Computed values

initially clean MgO(100) with 0.7 nm⁻² of O replaced, each by 2 Cl, 1.41 nm² cell by r2SCAN+rVV10 (remark: from a provisional projection) -> average Cl–Mg ICOHP of added Cl bonded to 2 Mg -1.16 eV, mean BO(Cl–Mg) by ICOBI, added Cl bonded to 2 Mg 0.16